Computed values

compound; symmetry; theory; atomic volume [Å^3/atom]
Li2Ti3O6; Fdd2; r²SCAN+U; 9.9
Ta4CN; P-3m1; DFT (r2SCAN); 13.6
YSb3Se6; P2_1/m; r²SCAN+rVV10; 26.9
Ba2CuGeSi2; Pmm2; r²SCAN+rVV10; 25.3